Calculated properties

formula & space group & case & theory & remark & result \\
\hline
trigonal AlCuIr2 & P3m1 & - & PW91 & - & density of states within about 0.2 eV of the Fermi level 0.804 states/eV per atom; mean Fermi velocity 2.870 10⁵ m/s \\
beta-Sn & I41/amd & - & GGA-PBE & - & density of states within about 0.2 eV of the Fermi level 0.502 states/eV per atom; mean Fermi velocity 12.35 10⁵ m/s; Drude plasma energy (mean over directions) 8.926 eV; Drude plasma energy (in the basal plane) 9.242 eV; Drude plasma energy (along c) 8.260 eV; resistivity times mean free path, ρλ (mean over directions) 8.348 10⁻¹⁶ Ω m² \\
hcp magnesium & P63/mmc & - & AM05 & - & density of states within about 0.2 eV of the Fermi level 0.374 states/eV per atom; mean Fermi velocity 10.27 10⁵ m/s \\
hcp cadmium & P63/mmc & at a pressure of 1 GPa & PBEsol+D3(BJ) & - & density of states within about 0.2 eV of the Fermi level 0.213 states/eV per atom; mean Fermi velocity 14.08 10⁵ m/s \\
tetragonal C2VZr & P4/mmm & - & r2SCAN meta-GGA & - & density of states within about 0.2 eV of the Fermi level 0.469 states/eV per atom; mean Fermi velocity 4.117 10⁵ m/s; shear modulus (Hill average) 180.6 GPa; Young's modulus (Hill average) 437.2 GPa; elastic constant C11 487.0 GPa; elastic constant C12 141.1 GPa \\
CrB-type niobium monoboride & - & - & GGA-PBEsol & - & density of states within about 0.2 eV of the Fermi level 0.236 states/eV per atom; mean Fermi velocity 5.930 10⁵ m/s; Drude plasma energy (mean over directions) 4.911 eV; resistivity times mean free path, ρλ (mean over directions) 13.74 10⁻¹⁶ Ω m² \\
cubic Ag2ZnZr & Fm-3m & same cell size and shape as ZrCu2Zn & DFT-LDA & - & density of states within about 0.2 eV of the Fermi level 0.285 states/eV per atom; mean Fermi velocity 6.487 10⁵ m/s \\
ScS & Fm-3m & on the lattice of ScSe & GGA-PBE & - & density of states within about 0.2 eV of the Fermi level 0.685 states/eV per atom; mean Fermi velocity 5.915 10⁵ m/s \\
cubic BHf3Pb & Pm-3m & - & GGA-PBEsol & - & density of states within about 0.2 eV of the Fermi level 0.544 states/eV per atom; shear modulus (Hill average) 72.45 GPa; Young's modulus (Hill average) 183.1 GPa; elastic constant C11 264.3 GPa; elastic constant C12 61.59 GPa; elastic constant C44 57.72 GPa \\
cubic titanium carbide & Fm-3m & same cell size and shape as ZrC & GGA-PBEsol & - & density of states within about 0.2 eV of the Fermi level 0.186 states/eV per atom; mean Fermi velocity 5.167 10⁵ m/s \\
tetragonal BiHgMg & P4/nmm & - & MS2 & doubtful & density of states within about 0.2 eV of the Fermi level 0.421 states/eV per atom \\
trigonal ordered Ta0.5Nb0.5C & P-3m1 & - & DFT-LDA & - & density of states within about 0.2 eV of the Fermi level 0.444 states/eV per atom; mean Fermi velocity 4.375 10⁵ m/s; shear modulus (Hill average) 173.2 GPa; Young's modulus (Hill average) 439.4 GPa; elastic constant C11 534.9 GPa; elastic constant C12 149.1 GPa \\
tetragonal AgLaPb2 & P4/nmm & - & PBEsol+SOC & - & density of states within about 0.2 eV of the Fermi level 0.528 states/eV per atom \\
cubic MgY & Pm-3m & same cell size and shape as YZn & GGA-PBEsol & - & density of states within about 0.2 eV of the Fermi level 0.961 states/eV per atom; mean Fermi velocity 3.190 10⁵ m/s; Drude plasma energy (mean over directions) 3.749 eV; resistivity times mean free path, ρλ (mean over directions) 12.54 10⁻¹⁶ Ω m² \\
Cu3Au-type PbPt3 & - & - & r2SCAN meta-GGA & - & density of states within about 0.2 eV of the Fermi level 0.280 states/eV per atom; mean Fermi velocity 3.050 10⁵ m/s \\
Hf2CO & R-3m & - & GGA-PBEsol & - & density of states within about 0.2 eV of the Fermi level 0.264 states/eV per atom; mean Fermi velocity 7.214 10⁵ m/s; shear modulus (Hill average) 122.8 GPa; Young's modulus (Hill average) 311.7 GPa; elastic constant C11 404.1 GPa; elastic constant C12 146.8 GPa \\